Computed values

r2SCAN+U predicts that monoclinic Mn2FeSbO6 [P21/c] (remark: without scattering by spins) has a κ_L along a at 300 K (BTE, r2SCAN+U) of 3.22 W/(m K), a lattice thermal conductivity along the b axis at 300 K (BTE, r2SCAN+U) of 3.60 W/(m K), a lattice thermal conductivity along the c axis at 300 K (BTE, r2SCAN+U) of 3.42 W/(m K), a largest eigenvalue of κ_lat (r2SCAN+U, phonon BTE, T = 300 K) of 3.60 W/(m K) and a κ_l,avg (300 K, isotopically pure, BTE, r²SCAN+U) of 3.43 W/(m K).

r2SCAN+U+rVV10 predicts that hexagonal CrI3 [P63/mcm] (remark: without scattering by spins) has a κ_L along a at 300 K (BTE, r2SCAN+U) of 0.58 W/(m K), a lattice thermal conductivity along the b axis at 300 K (BTE, r2SCAN+U) of 0.58 W/(m K), a lattice thermal conductivity along the c axis at 300 K (BTE, r2SCAN+U) of 8.83 W/(m K), a κ_l,avg (300 K, isotopically pure, BTE, r²SCAN+U) of 3.36 W/(m K) and a largest eigenvalue of κ_lat (r2SCAN+U, phonon BTE, T = 300 K) of 8.83 W/(m K).

r2SCAN+U predicts that SrZnCr(PO4)2 [P-1] (remark: without scattering by spins) has a κ_L along a at 300 K (BTE, r2SCAN+U) of 1.94 W/(m K), a lattice thermal conductivity along the b axis at 300 K (BTE, r2SCAN+U) of 1.99 W/(m K), a lattice thermal conductivity along the c axis at 300 K (BTE, r2SCAN+U) of 1.78 W/(m K), a largest eigenvalue of κ_lat (r2SCAN+U, phonon BTE, T = 300 K) of 2.29 W/(m K) and a κ_l,avg (300 K, isotopically pure, BTE, r²SCAN+U) of 1.90 W/(m K).

r2SCAN+U gives monoclinic Y2MnFeO6 [P21/c] (remark: without scattering by spins) a κ_L along a at 300 K (BTE, r2SCAN+U) of 4.30 W/(m K), a lattice thermal conductivity along the b axis at 300 K (BTE, r2SCAN+U) of 3.56 W/(m K), a lattice thermal conductivity along the c axis at 300 K (BTE, r2SCAN+U) of 5.18 W/(m K), a largest eigenvalue of κ_lat (r2SCAN+U, phonon BTE, T = 300 K) of 5.29 W/(m K) and a κ_l,avg (300 K, isotopically pure, BTE, r²SCAN+U) of 4.35 W/(m K).

r2SCAN+U gives Ni3(AsO4)2 [Cmce] (remark: without scattering by spins) a κ_L along a at 300 K (BTE, r2SCAN+U) of 14.89 W/(m K), a lattice thermal conductivity along the b axis at 300 K (BTE, r2SCAN+U) of 12.98 W/(m K), a lattice thermal conductivity along the c axis at 300 K (BTE, r2SCAN+U) of 16.61 W/(m K), a largest eigenvalue of κ_lat (r2SCAN+U, phonon BTE, T = 300 K) of 16.61 W/(m K) and a κ_l,avg (300 K, isotopically pure, BTE, r²SCAN+U) of 14.97 W/(m K).

r2SCAN+U+rVV10 gives cubic MgMo2O4 [Fd-3m] (remark: without scattering by spins) a κ_L along a at 300 K (BTE, r2SCAN+U) of 29.27 W/(m K), a lattice thermal conductivity along the b axis at 300 K (BTE, r2SCAN+U) of 29.27 W/(m K), a lattice thermal conductivity along the c axis at 300 K (BTE, r2SCAN+U) of 29.27 W/(m K), a κ_l,avg (300 K, isotopically pure, BTE, r²SCAN+U) of 31.35 W/(m K) and a largest eigenvalue of κ_lat (r2SCAN+U, phonon BTE, T = 300 K) of 29.27 W/(m K).

r2SCAN+U predicts that monoclinic Mg2FeTa2O8 [C2/c] (remark: without scattering by spins) has a κ_L along a at 300 K (BTE, r2SCAN+U) of 3.82 W/(m K), a lattice thermal conductivity along the b axis at 300 K (BTE, r2SCAN+U) of 4.34 W/(m K), a lattice thermal conductivity along the c axis at 300 K (BTE, r2SCAN+U) of 5.40 W/(m K), a largest eigenvalue of κ_lat (r2SCAN+U, phonon BTE, T = 300 K) of 5.58 W/(m K) and a κ_l,avg (300 K, isotopically pure, BTE, r²SCAN+U) of 4.54 W/(m K).

r2SCAN+U gives monoclinic MnGeO3 [C2/c] (remark: without scattering by spins) a κ_L along a at 300 K (BTE, r2SCAN+U) of 4.99 W/(m K), a lattice thermal conductivity along the b axis at 300 K (BTE, r2SCAN+U) of 4.54 W/(m K), a lattice thermal conductivity along the c axis at 300 K (BTE, r2SCAN+U) of 6.53 W/(m K), a largest eigenvalue of κ_lat (r2SCAN+U, phonon BTE, T = 300 K) of 7.59 W/(m K) and a κ_l,avg (300 K, isotopically pure, BTE, r²SCAN+U) of 5.56 W/(m K).

r2SCAN+U gives monoclinic LiV(HAsO4)(AsO4) [Pc] (remark: without scattering by spins) a κ_L along a at 300 K (BTE, r2SCAN+U) of 3.33 W/(m K), a lattice thermal conductivity along the b axis at 300 K (BTE, r2SCAN+U) of 2.44 W/(m K), a lattice thermal conductivity along the c axis at 300 K (BTE, r2SCAN+U) of 2.65 W/(m K), a largest eigenvalue of κ_lat (r2SCAN+U, phonon BTE, T = 300 K) of 3.33 W/(m K) and a κ_l,avg (300 K, isotopically pure, BTE, r²SCAN+U) of 2.79 W/(m K).

r2SCAN+U gives CaCoTi(AsO4)3 [R3c] (remark: without scattering by spins) a κ_L along a at 300 K (BTE, r2SCAN+U) of 1.52 W/(m K), a lattice thermal conductivity along the b axis at 300 K (BTE, r2SCAN+U) of 1.52 W/(m K), a lattice thermal conductivity along the c axis at 300 K (BTE, r2SCAN+U) of 1.45 W/(m K), a largest eigenvalue of κ_lat (r2SCAN+U, phonon BTE, T = 300 K) of 1.52 W/(m K) and a κ_l,avg (300 K, isotopically pure, BTE, r²SCAN+U) of 1.50 W/(m K).

r2SCAN+U gives FeVMoO7 [P-1] (remark: without scattering by spins) a κ_L along a at 300 K (BTE, r2SCAN+U) of 1.81 W/(m K), a lattice thermal conductivity along the b axis at 300 K (BTE, r2SCAN+U) of 1.13 W/(m K), a lattice thermal conductivity along the c axis at 300 K (BTE, r2SCAN+U) of 1.57 W/(m K), a largest eigenvalue of κ_lat (r2SCAN+U, phonon BTE, T = 300 K) of 1.94 W/(m K) and a κ_l,avg (300 K, isotopically pure, BTE, r²SCAN+U) of 1.51 W/(m K).

r2SCAN+U predicts that trigonal Mg2Ni2Ta2O9 [P-3c1] (remark: without scattering by spins) has a κ_L along a at 300 K (BTE, r2SCAN+U) of 7.94 W/(m K), a lattice thermal conductivity along the b axis at 300 K (BTE, r2SCAN+U) of 7.94 W/(m K), a lattice thermal conductivity along the c axis at 300 K (BTE, r2SCAN+U) of 8.54 W/(m K), a largest eigenvalue of κ_lat (r2SCAN+U, phonon BTE, T = 300 K) of 8.54 W/(m K) and a κ_l,avg (300 K, isotopically pure, BTE, r²SCAN+U) of 8.20 W/(m K).